Computed values

When hexagonal BaMgAu (P$\bar{6}$2m) (ε = +3% along [11$\bar{2}$0], all other strain components zero) is calculated with r2SCAN (remark: doubtful: the cells may differ in a second way, such as a distortion that only some of them made, so their differences needn't come from the stated change), the electronic DOS in a window of about ±0.2 eV centered on the Fermi energy is 0.697 states/eV per atom. When Ni4Mn3Fe (I4/mmm) is calculated with r²SCAN-L, the magnetic moment per atom is 2.06 Bohr magnetons per atom. When LaAg2BiO2Se2 (P4mm) is calculated with PBEsol, the G$_{VRH}$ is 31.68 GPa, the Hill-averaged Young's modulus is 83.79 GPa, the elastic constant C$_{11}$ is 143.3 GPa, the elastic constant C$_{12}$ is 65.28 GPa and the elastic constant C$_{13}$ is 55.39 GPa. When Pt3SeS3Te2 (P3m1) (P3m1 order with 0% unlike pairs) is calculated with HSE06+D3(BJ) (remark: doubtful: it includes the strain energy of another functional's geometry), the energy per atom referenced to the P3m1-ordered phase with 33% unlike pairs is 11.20 meV/atom. We ran LDA on monoclinic CdHgZn$_{2}$Te$_{4}$ (Cm) (+1% isotropic strain within the (001) plane) (remark: doubtful: the gap is so narrow that the bands may be crossed or inverted) and found that its computed electronic band gap is 0.06 eV. When tetragonal MnPd (P4/mmm) (+3% biaxial (001) strain at constant perpendicular cell length) is calculated with HSE06 (remark: not the ground state), the magnetic moment per atom is 2.38 Bohr magnetons per atom. When monoclinic PbN₃Br (P2₁/m) is calculated with r2SCAN, the mass per unit volume is 5.962 g/cm³, the avg. NN distance r$_{NN}$ is 1.869 Å, the length of lattice vector a is 5.522 Å, the lattice constant b is 4.355 Å, the c is 7.772 Å and the β angle of the conventional unit cell is 101.2 deg. We ran HSE06 on In2TiF6 (P-3m1) (+0.8% uniaxial strain along [1-100]) and found that its length of lattice vector a is 6.023 Å, its c is 4.884 Å, its mass per unit volume is 4.269 g/cm³, its avg. NN distance r$_{NN}$ is 2.074 Å, its distance from fluorine to the closest atom in its first coordination shell is 1.875 Å and its longest F bond length in the first coordination shell is 1.876 Å.